## Ca2Au3Si (calcium gold silicide) in R-3m, in the Ca2Pd3Si lattice
DFT-PBEsol results
minimum optical phonon frequency ω_min at the Γ point (imaginary modes negative): 50.46 cm⁻¹